Calculated properties

Within binary-encounter-Bethe (BEB) theory on G0W0 levels//ωB97X-D3(BJ), gaseous chd (name: 1,3-cyclohexadiene) (remark: this method missed its lab check) is found to have a maximum total electron-impact ionization cross section of 15.4 Å².